Calculated properties

Within HSE06 on r2SCAN+rVV10 geometries, the 180° domain wall on (010) in polar orthorhombic (Pca21) Hf0.964Y0.018Nb0.018O2 (with the tetragonal pattern reversed and the polar layers in register, which is locally Pbca, one random arrangement of 168 sites) (remark: not checked against measurements) is found to have a wall energy of -12 mJ/m². wurtzite CuBr, 180° domain wall, (21-30) wall plane (an IDB* with a kink every 2½ cells, whose step moves those kinks) was studied in LDA on r2SCAN+rVV10 geometries (remark: not checked against measurements; the cell's two walls may interact; the functionals may have ended in unlike forms of the wall), where its wall energy equals 16.2 mJ/m². the 180° domain wall on (010) in polar orthorhombic (Pca21) ZrO2 (with the tetragonal pattern reversed and the polar layers in register, which is locally Pbca) was studied in HSE06 on r2SCAN+rVV10 geometries (remark: not checked against measurements), where its wall energy equals -3.9 mJ/m² and its barrier for the whole wall to move one step (with oxygen staying in its cation tetrahedron) equals 447.6 mJ/m². the 180° domain wall on (010) in polar orthorhombic (Pca21) Hf0.500Zr0.500O2 (with the tetragonal pattern reversed and the polar layers in register, which is locally Pbca, one random arrangement of 168 sites) was studied in r2SCAN on r2SCAN+rVV10 geometries (remark: not checked against measurements), where its wall energy equals -20 mJ/m².